First-principles data

We ran DFT-PBE on rhombohedral CuNbO3 [R-3c] ([11-20] axis strained uniaxially by -1%) and found that its lattice constant a is 5.223 Å, its cell parameter along the c axis is 14.42 Å, its ρ is 6.030 g/cm^3, its mean nearest-neighbour distance is 1.995 Å, its distance from oxygen to the closest atom in its first coordination shell is 1.988 Å and its maximum distance from O to its first-shell neighbors is 2.020 Å. When rocksalt SnTe (at a pressure of 3 GPa) is calculated with DFT-PBEsol, the lattice constant a is 6.170 Å, the ρ is 6.966 g/cm^3, the mean nearest-neighbour distance is 3.085 Å, the distance from tin to the closest atom in its first coordination shell is 3.085 Å, the maximum distance from Sn to its first-shell neighbors is 3.085 Å and the volume change is -5.470 %. When SnTe (Fm-3m) at ambient pressure is measured, the density is 6.45 g/cm³ (298 K). When SnTe (fcc, Fm-3m) at ambient pressure is measured, a = 6.313 Å (298 K). When orthorhombic TaWMo [Fmm2] ([100] axis strained uniaxially by +3%) is calculated with DFT-PBE, the lattice constant a is 3.308 Å, the b-axis lattice constant is 4.549 Å, the cell parameter along the c axis is 13.44 Å, the ρ is 15.14 g/cm^3, the mean nearest-neighbour distance is 2.756 Å and the distance from molybdenum to the closest atom in its first coordination shell is 2.731 Å. When rhombohedral TiHf3C3N [R3m] is calculated with DFT-PBEsol, the lattice constant a is 3.196 Å, the cell parameter along the c axis is 31.17 Å, the ρ is 11.44 g/cm^3, the mean nearest-neighbour distance is 2.234 Å, the distance from nitrogen to the closest atom in its first coordination shell is 2.238 Å and the maximum distance from N to its first-shell neighbors is 2.257 Å.